Simulation summary

We ran r2SCAN+rVV10 on Tl₃MnSb₂Se₆ (C2/m, monoclinic) and found that its magnitude of e²qQ/h at the Sb site is 2.40 MHz and its highest pure quadrupole resonance frequency of antimony is 0.703 MHz.
When Zr6MnGe2 (P-62m) is calculated with DFT (r2SCAN), the magnitude of e²qQ/h at the Ge site is 18.9 MHz and the highest pure quadrupole resonance frequency of germanium is 3.14 MHz.
When CaSc₂SiN₄ (Cmcm, orthorhombic) is calculated with DFT (r2SCAN), the magnitude of e²qQ/h at the Sc site is 14.9 MHz, the highest pure quadrupole resonance frequency of scandium is 3.17 MHz, the principal component of the electric field gradient at the silicon site is -3.77 ×10²¹ V/m² and the asymmetry parameter of the electric field gradient at Si is 0.07.
When alpha-sodium hexafluoroarsenate is calculated with DFT (r2SCAN), the magnitude of e²qQ/h at the As site is 2.03 MHz, the highest pure quadrupole resonance frequency of arsenic is 1.01 MHz, the principal component of the electric field gradient at the fluorine site is 19.9 ×10²¹ V/m² and the asymmetry parameter of the electric field gradient at F is 0.04.
We ran DFT (r2SCAN) on SrCaHf₂O₆ (Pmc2₁, orthorhombic) and found that its magnitude of e²qQ/h at the Ca site is 2.21 MHz, its highest pure quadrupole resonance frequency of calcium is 0.474 MHz, its principal component of the electric field gradient at the hafnium site is 3.67 ×10²¹ V/m², its asymmetry parameter of the electric field gradient at Hf is 0.48, its magnitude of e²qQ/h at the Hf site is 299 MHz and its highest pure quadrupole resonance frequency of hafnium is 62.6 MHz.
When NiCoSb₂S₂ (P2₁, monoclinic) is calculated with DFT (r2SCAN), the magnitude of e²qQ/h at the Co site is 14.1 MHz and the highest pure quadrupole resonance frequency of cobalt is 2.94 MHz.
We ran DFT (r2SCAN) on Zr₃NiIrPdAl₃ (P6̄, hexagonal) and found that its magnitude of e²qQ/h at the Ni site is 14.0 MHz, its highest pure quadrupole resonance frequency of nickel is 7.02 MHz, its principal component of the electric field gradient at the palladium site is 15.8 ×10²¹ V/m², its asymmetry parameter of the electric field gradient at Pd is 0.00, its magnitude of e²qQ/h at the Pd site is 252 MHz and its highest pure quadrupole resonance frequency of palladium is 75.6 MHz.
When BaCaPtSi3 (Fmmm) is calculated with DFT (r2SCAN), the magnitude of e²qQ/h at the Ca site is 1.20 MHz and the highest pure quadrupole resonance frequency of calcium is 0.241 MHz.
When AgUNbO₆ (P3̄1c, trigonal) is calculated with DFT (r2SCAN), the magnitude of e²qQ/h at the Nb site is 34.4 MHz, the highest pure quadrupole resonance frequency of niobium is 5.73 MHz, the principal component of the electric field gradient at the oxygen site is -1.94 ×10²¹ V/m², the asymmetry parameter of the electric field gradient at O is 0.72, the magnitude of e²qQ/h at the O site is 1.20 MHz and the highest pure quadrupole resonance frequency of oxygen is 0.333 MHz.
When Li₄TaO₅ (I4/m, tetragonal) is calculated with DFT (r2SCAN), the magnitude of e²qQ/h at the Ta site is 2500 MHz and the highest pure quadrupole resonance frequency of tantalum is 536 MHz.
We ran DFT (r2SCAN) on HoTiGe (P4/nmm, tetragonal) and found that its magnitude of e²qQ/h at the Ge site is 6.59 MHz and its highest pure quadrupole resonance frequency of germanium is 1.10 MHz.
We ran DFT (r2SCAN) on TiVC2 (P63/mmc) and found that its magnitude of e²qQ/h at the V site is 3.10 MHz, its highest pure quadrupole resonance frequency of vanadium is 0.665 MHz, its principal component of the electric field gradient at the carbon site is 0.95 ×10²¹ V/m² and its asymmetry parameter of the electric field gradient at C is 0.00.